Sr2ZrRuO6 (space group Fm-3m) was studied in r2SCAN+rVV10, where its net magnetic moment μ equals 0.20 μB per atom. Fe3PtNi2 (space group Cmmm) was studied in PBEsol, where its unit-cell edge length a equals 3.606 Å, its b equals 10.70 Å, its lattice constant c equals 3.634 Å, its volumetric mass density equals 11.36 g/cm³ and its mean nearest-neighbor separation equals 2.497 Å. Ga6Rh5Mn (space group Immm) was studied in r2SCAN, where its ΔE_f equals -0.57 eV atom⁻¹. Experiment gives unstrained ScN (Fm-3m) a band gap of 0.9 eV. rock salt ScN ((110) in-plane biaxial strain of +1.5%) was studied in HSE12, where its theoretical VBM–CBM gap equals 1.18 eV. As measured, CrPt3 (Cu3Au type, Pm-3m) has a saturation moment per atom of 0.545 μB (0 K, ordered state). Within WC, CrPt3 (space group P63/mmc) is found to have a net magnetic moment μ of 0.59 μB per atom. In6P3AsSb2 (space group P3m1) (uniaxially strained by +2% along [0001], zero transverse strain) was studied in M06-HF, where its theoretical minimum vertical band gap equals 4.037 eV. AlHf7C2N2 (space group Pmm2) was studied in r2SCAN-L, where its electronic DOS in a window of about ±0.4 eV centered on the Fermi energy equals 0.474 states/eV per atom. wurtzite AlAs (space group P63mc) was studied in rSCAN, where its direction-averaged hole mass m_h (harmonic mean) equals 0.332 m_0. Within PBEsol, MnCs2F2Cl4 (space group I4/mmm) is found to have an electron band mass of 1.17 m_0. Cr2Ti2C3 (space group C2/m) was studied in PBEsol, where its volume equals 10.2 Å³/atom. Within r2SCAN+D3(BJ), Ti3TeSe (space group Cmcm) is found to have a volume of 20.3 Å³/atom. Within MACE-MPA-0 (machine-learned potential), Mo3Si5C8 (space group P3m1) is found to have a volume of 11.3 Å³/atom. ordered SnSe0.5Te0.5 (space group Cm) (uniaxial strain ∥ [100]: -1%) was studied in rev-vdW-DF2, where its direction-averaged hole mass m_h (harmonic mean) equals 0.120 m_0, its E(ε) − E(0) equals 0.545 meV atom⁻¹ and its uniaxial stress (+ tensile, − compressive) equals -0.553 GPa. Within HSE06, Ni9Co2Fe (space group P4/mmm) (remark: doubtful: the cells may be in different spin or electronic states, so their differences needn't come from the stated change) is found to have a net magnetic moment μ of 1.18 μB per atom. C8H8N2O2 (space group C2/c) (at 3 GPa) was studied in TASK, where its theoretical minimum vertical band gap equals 3.086 eV. C5H5NO3S (space group P21/c) (at 6 GPa) was studied in rMS-RPBEl, where its theoretical minimum vertical band gap equals 3.061 eV.